HSE12s predicts that Ti3Te (P63/mmc) (remark: doubtful: it includes the strain energy of another functional's geometry) has a ΔE (vs. Pm-3n phase) of 67.60 meV per atom.